Calculated properties

[r2SCAN+rVV10 with HSE06 band edges] P4/nmm ZrS(001) on P42/nmc HfO2(001) (remark: this method failed a lab check: a barrier's change between two metals on one substrate): n-SBH = 1.16 eV, p-SBH = 5.14 eV
[r2SCAN+rVV10 with HSE06 band edges] Pnma Co2Si(001)/Pnma MoO3(100) (remark: this method failed a lab check: a barrier's change between two metals on one substrate): n-SBH = 0.23 eV, p-SBH = 2.97 eV
[r2SCAN+rVV10] C2/c Pd5B2(201) on R-3c TeO3(10-11) (remark: this method failed a lab check: work of separation): interface separation energy = 3.63 J m-2
[HSE06 hybrid DFT] In in place of Ga at the interface of Pd(001) on GaN(0001), 1.42×10¹⁴ per cm² (remark: a coarse k-mesh; an idealized interface; the same calculation in r2SCAN failed its lab check on Si and Ge): change in electron barrier height upon doping = 0.13 eV
[r2SCAN+rVV10] film of Fm-3m Co(111) on P-4m2 HgCdTe2(100) [zincblende (110)]: shortest interatomic distance across the interface = 2.48 Å, interface dipole = 0.76 eV
[r2SCAN+rVV10] I-42d CuAlSe2(110) on Fm-3m SnTe(110): interface separation energy = 0.41 J m-2, shortest interatomic distance across the interface = 2.68 Å, interface dipole = 0.62 eV
[r2SCAN+rVV10] I-42d CuInS2(101) deposited on I-42d CuGaSe2(101), fit 2 (remark: not checked against measurements): valence band offset ΔE_v (positive if lower in CuGaSe2) = -0.14 eV, conduction band offset ΔE_c (positive if lower in CuGaSe2) = -0.36 eV
[r2SCAN+rVV10 with HSE06 band edges] Fm-3m HfO2(111) on P63/mmc InSe(0001): valence band offset ΔE_v (positive if lower in InSe) = -2.26 eV, conduction band offset ΔE_c (positive if lower in InSe) = 2.05 eV
[r2SCAN meta-GGA] interstitial fluorine at the interface of germanium grown on (001)-oriented silicon, 1.69×10¹⁴ per cm²: E(impurity at interface) − E(impurity in bulk Si) = -0.17 eV, E(impurity at interface) − E(impurity in bulk Ge) = -0.04 eV, partitioning energy (bulk Ge minus bulk Si) = -0.13 eV
[r2SCAN with HSE06 band edges] W3Ta on top of ZrO2 (remark: a learned potential made the glass; doubtful): p-SBH = 3.961 eV
[r2SCAN+rVV10] film of I4/mmm La2BiO2(103) on Pbcn FeAl3Si2(100): interface separation energy = 1.25 J m-2, shortest interatomic distance across the interface = 1.80 Å, contact potential difference V_CPD = -1.10 eV
[r2SCAN+rVV10] film of Pnma Sb2Se3(100) on F-43m BeSe(100): interface separation energy = 0.35 J m-2, shortest interatomic distance across the interface = 2.18 Å, interface dipole = -0.87 eV
[r2SCAN+rVV10] monolayer h-BN on a Pd(111) electrode: unrelaxed work of adhesion = 0.556 J m-2, vertical separation d_z at the interface = 2.988 Å, WF of the contact = 5.303 eV, vacuum level shift on adding the 2D layer = -0.989 eV
[r2SCAN+rVV10] film of Fd-3m YNi2(100) on Fm-3m CaS(100) (remark: this method failed a lab check: work of separation): interface separation energy = 1.10 J m-2
[HSE06 + SOC] Si0.75Ge0.25/Ge on Si(001): conduction band offset ΔE_c (positive if lower in Si0.75Ge0.25) = 0.316 eV, valence band offset ΔE_v (positive if lower in Ge) = -0.796 eV, computed energy gap of Si0.75Ge0.25 = 0.935 eV, computed energy gap of Ge = 0.455 eV
[r2SCAN+rVV10] Cu3Au(111) bonded to Ta2C(01−11): work of interfacial separation per unit area = 3.14 J m-2, metal–substrate work of adhesion W_a (not exceeding 2σ_metal) = 3.14 J m-2, Young's contact angle = 22 degrees, film–substrate separation = 2.03 Å
[r2SCAN meta-GGA] NbV on amorphous ZrO2 (remark: a learned potential made the glass): Φ_m,vac (separated metal slab) = 3.900 eV, unrelaxed W_sep = 3.772 J m-2
[r2SCAN meta-GGA] interface between Zr and AlGaAs2(001): interface energy = -1.40 J m-2
[r2SCAN with HSE06 band edges] MoNi4 on Ga2AsP(001) (remark: this method failed its lab check): n-SBH = 1.17 eV, p-SBH = 0.63 eV
[r2SCAN with HSE06 band edges] Ir3Sb on top of HfSiO4 (remark: a learned potential made the glass; doubtful): p-SBH = 3.75 eV
[r2SCAN+rVV10 with HSE06 band edges] Pmmm KAuO2(011) on F-43m InSb(110): valence band offset ΔE_v (positive if lower in InSb) = -2.45 eV, conduction band offset ΔE_c (positive if lower in InSb) = 0.36 eV
[r2SCAN+rVV10 with HSE06 band edges] Fm-3m LaBi(100) on I-4 Cu2ZnSnS4(100) (remark: this method failed a lab check: a barrier's change between two metals on one substrate): n-SBH = 0.35 eV, p-SBH = 0.98 eV
[HSE06 + SOC] Al0.5625Ga0.4375N/In0.1875Al0.8125N on In0.125Al0.875N(10−10): conduction band offset ΔE_c (positive if lower in Al0.5625Ga0.4375N) = -0.428 eV, computed energy gap of Al0.5625Ga0.4375N = 4.440 eV, computed energy gap of In0.1875Al0.8125N = 3.739 eV
[r2SCAN+rVV10 with HSE06 band edges] Pm-3m TmTl(111)/R3m InSe(0001) (remark: this method failed a lab check: a barrier's change between two metals on one substrate; 4f levels left out): n-SBH = 0.59 eV, p-SBH = 0.53 eV